Computed values

r2SCAN gives Ca2CuAlO5 (space group Ima2) a compression modulus of 141 GPa.

r2SCAN gives RuIr2Zn (space group P4/mmm) a compression modulus of 273 GPa.